TaRu3 (Pm-3m), +1% uniaxial strain along [110]
functional: vdW-DF-C09
electronic DOS in a window of about ±0.2 eV centered on the Fermi energy: 1.103 states/eV per atom
mean magnitude of the group velocity on the Fermi surface: 4.882 10⁵ m/s

WTi (#11)
functional: r2SCAN
electronic DOS in a window of about ±0.2 eV centered on the Fermi energy: 1.093 states/eV per atom
mean magnitude of the group velocity on the Fermi surface: 3.471 10⁵ m/s

TaSe2, nanosheet, uniaxial Δa/a0 = +3%, with a the shortest lattice vector
functional: PBEsol
electronic DOS in a window of about ±0.2 eV centered on the Fermi energy: 0.775 states/eV per atom
total energy per atom referenced to zero strain: 7.765 meV/atom
2D uniaxial stress σ (positive in tension): 2.423 N/m

Re2S3Se (P3m1)
functional: PBE+D3(BJ)
electronic DOS in a window of about ±0.2 eV centered on the Fermi energy: 0.781 states/eV per atom

CoEu3O4 (#221)
functional: PBE
electronic DOS in a window of about ±0.2 eV centered on the Fermi energy: 1.319 states/eV per atom
spin polarization near EF: 83.05 %
modulus of rigidity (Hill average): 55.93 GPa
isotropic Young's modulus in the Voigt–Reuss–Hill (VRH) scheme: 143.1 GPa
c11: 209.7 GPa
c12: 56.93 GPa

Ni2Pt3CoSi3 (#156)
functional: r2SCAN
electronic DOS in a window of about ±0.2 eV centered on the Fermi energy: 0.410 states/eV per atom

Mn4WVCr2 (#166)
functional: PBEsol
electronic DOS in a window of about ±0.2 eV centered on the Fermi energy: 1.314 states/eV per atom

NbWSrCsO6 (#216)
functional: TPSS
electronic DOS in a window of about ±0.2 eV centered on the Fermi energy: 0.244 states/eV per atom